Crystal; Space group; Case; Functional; Remark; Result; measured
rhombohedral TlBiTe₂; #166; -; HSE06; -; "calculated widest band gap in the vicinity of the Fermi level 0.919 eV; calculated energy separation between the highest filled and lowest empty states 0.919 eV"; -
Zn5HgS4Se2; Cm; -; PBE; -; formation energy from the elements -0.7 eV atom⁻¹; -
tetragonal ScHf₃Al₁₂; #99; Si substituting for Al (Si_{Al}) (site 7 of 8), 1 out of 24; PBE; -; "cell parameter a 3.997 Å; lattice parameter c 17.19 Å; average distance from the dopant site to its 12 nearest neighbors 2.921 Å; volume change per atom -0.655 %"; -
monoclinic Sn₃S₂Se₄; #12; -; SevenNet-0+D3(BJ) (machine-learned potential); -; volume per atom 24 Å³/atom; -
defect stannite ZnIn₂Se₄; -; (101) slab, film 5.1 angstroms in thickness; r2SCAN; -; "average nearest-neighbour interatomic distance 2.525 Å; vertical distance between the film's topmost and bottommost nuclei 3.688 Å; minimum distance between any two atoms 2.509 Å"; -
rhombohedral CdZnS₂; #160; neutral Cd vacancy (V_{Cd}), supercell size: 28 atoms; LDA; doubtful: the moment doesn't fit the electron count, so bands are partly filled on this k-mesh; "net spin magnetization integrated over the cell 0.675 μ_B; maximum atom-resolved spin moment 0.107 μ_B"; -
monoclinic Sb₄Se₃Te₃; #8; nanosheet, 1 ML; PBE+D3(BJ); doubtful; electron affinity (EA) 4.6 eV; -
orthorhombic Ta₂NbGe₆; #21; (001) slab, film 13.6 angstroms in thickness; r2SCAN; -; electronic DOS in a window of about ±0.2 eV centered on the Fermi energy 0.616 states/eV per atom; -
trigonal CdHgZn₂S₄; #156; As substituting for S (As_{S}) (next to 1 Hg and 3 Zn), 6.25% As doping, +2.4% biaxial strain in the (0001) plane; r²SCAN+rVV10; -; "calculated widest band gap in the vicinity of the Fermi level 1.075 eV; calculated energy separation between the highest filled and lowest empty states 0.000 eV"; -
GaAl2N3; Cmc21; neutral Al-on-Ga antisite, 48-atom cell, from the pure elements; r²SCAN+D3(BJ); -; defect formation enthalpy ΔH_f -2.0 eV; -
hexagonal TaSiC₂; #186; (101̄0) slab, film 8.3 angstroms in thickness; PBEsol; -; electronic DOS in a window of about ±0.2 eV centered on the Fermi energy 0.211 states/eV per atom; -
trigonal In₂Ga₂Se₃Te; #156; Pb substituting for In (Pb_{In}) (site 1 of 2), 1 out of 8; PBE+D3(BJ); doubtful: the moment doesn't fit the electron count, so bands are partly filled on this k-mesh; "net spin magnetization integrated over the cell 0.556 μ_B; maximum atom-resolved spin moment 0.085 μ_B"; -
hexagonal TaMoS₂Se₂; #187; P substituting for S (P_{S}), 1 out of 8; LDA; -; electronic DOS in a window of about ±0.4 eV centered on the Fermi energy 0.446 states/eV per atom; -
HfMoSi; Pnma; (010) surface, 3.5 Å film; PBE; -; electronic DOS in a window of about ±0.2 eV centered on the Fermi energy 0.788 states/eV per atom; -
tetragonal SnO; -; nanosheet, 3L; WC; -; calculated direct gap E_g,dir 1.728 eV; bulk SnO (P4/nmm): smallest direct gap = 2.5 eV
zinc blende GaN; #216; C substituting for N (C_{N}), 1 out of 16; revPBE; -; "calculated widest band gap in the vicinity of the Fermi level 1.603 eV; calculated energy separation between the highest filled and lowest empty states 0.000 eV"; undoped GaN (zincblende, F-43m): band gap = 3.3 eV (0 K, direct)
trigonal GaAl₅PAs₅; #156; neutral Al vacancy (V_{Al}) (site 5 of 5), 36-atom cell, chemical potentials of the pure elements; LDA; doubtful: it includes the strain energy of another functional's geometry; defect formation enthalpy ΔH_f 1.5 eV; -
monoclinic Mg₂HgZn₂Te₅; #8; -; LDA; -; "calculated widest band gap in the vicinity of the Fermi level 0.350 eV; calculated energy separation between the highest filled and lowest empty states 0.350 eV"; -
rutile-type ZrO2; P42/mnm; neutral O interstitial, 24-atom cell; PBE; -; largest host-atom relaxation distance 0.586 Å; -
wurtzite CdSe; P63mc; (10-10) surface, 14.9 Å film; HSE06@PBE; -; calculated band gap 1.8 eV; bulk CdSe (P63mc): band gap = 1.74 eV (300 K)
EuCo2Si2; I4/mmm; (101) surface, 7.3 Å film; PBE; -; surface energy σ 1.7 J/m2; -
orthorhombic Mn₂CuSn; #40; (100) slab, film 4.3 angstroms in thickness; LDA; -; electron work function 4.5 eV; -
Cd3BeS2Se2; Cmm2; neutral Be interstitial, 32-atom cell, from the pure elements; PBEsol; -; defect formation enthalpy ΔH_f 1.7 eV; -
Ca3Ag2AuPSb2; Pm; -; PBEsol; -; "density ρ 6.757 g/cm3; average nearest-neighbour interatomic distance 2.793 Å; cell parameter a 7.231 Å; b-axis length 4.363 Å; lattice parameter c 7.249 Å; lattice angle β of the conventional cell 119.8 °"; -
W; -; (111) slab, film 7.3 angstroms in thickness; PBE; doubtful: it includes the strain energy of another functional's geometry; surface energy σ 3.7 J/m2; W (Im-3m): mean surface energy = 2.9 J/m²
tetragonal NbP; #109; (110) slab, film 7.0 angstroms in thickness; PBEsol; -; surface energy σ 2.5 J/m2; -
Hf₂ZrSe₆; -; Ta substituting for Hf (Ta_{Hf}) in a sheet, 25% Ta doping; PBEsol; doubtful; "net spin magnetization integrated over the cell 0.318 μ_B; maximum atom-resolved spin moment 0.092 μ_B"; -
MgTe; Fm-3m; (110) surface, 8.4 Å film; PBE0@PBE; -; calculated band gap 2.3 eV; bulk MgTe (phase not stated): band gap = 3.49 eV
monoclinic NbSnS₄; #12; -; PBE+D3(BJ); -; electronic DOS in a window of about ±0.4 eV centered on the Fermi energy 0.349 states/eV per atom; -
triclinic Hf₂ZrTiN₄; #2; O substituting for N (O_{N}) (next to 3 Hf, 1 Ti and 2 Zr), 1 out of 16; PBEsol; -; ΔE_sub -1.3 eV; -
CsCdBr3; P63/mmc; (10-10) surface, 19.8 Å film; PBEsol; -; surface energy σ 0.1 J/m2; -
trigonal InGaN₂; #156; neutral In on the Ga site (In_{Ga}) (site 1 of 4), 48-atom cell, chemical potentials of the pure elements; SCAN; doubtful: it includes the strain energy of another functional's geometry; defect formation enthalpy ΔH_f 0.8 eV; -